Computed values

We ran r2SCAN+rVV10 on reconstructed amorphous Si<sub>3</sub>N<sub>4</sub> containing F and NH, after uptake of 1.7 HF per nm² (1.16 nm² cell) (remark: a rebuilt layer, which a real surface needn't reach; from a provisional projection; one patch of a glass that a learned potential made) and found that its mean ICOHP per F-Si bond, added F with 1 Si neighbors is -9.04 eV and its ICOBI bond index of the F–Si bonds, averaged over added F with Si coordination number 1 is 0.67.